Calculated properties

Y3Mg3Rh2Ir in P-62m
functional: r²SCAN
yttrium 4d occupation number per atom: 2.1
centre of gravity of the occupied Y 4d states with respect to the Fermi energy: -2.35 eV
rhodium 4d occupation number per atom: 8.7
centre of gravity of the occupied Rh 4d states with respect to the Fermi energy: -2.33 eV
iridium 5d occupation number per atom: 8.6
centre of gravity of the occupied Ir 5d states with respect to the Fermi energy: -2.47 eV

Hf2Cr2Si2C in C2/m
functional: r²SCAN
hafnium 5d occupation number per atom: 3.1
centre of gravity of the occupied Hf 5d states with respect to the Fermi energy: -3.19 eV
chromium 3d occupation number per atom: 5.2
centre of gravity of the occupied Cr 3d states with respect to the Fermi energy: -2.49 eV
silicon 3p occupation number per atom: 3.0
centre of gravity of the occupied Si 3p states with respect to the Fermi energy: -4.00 eV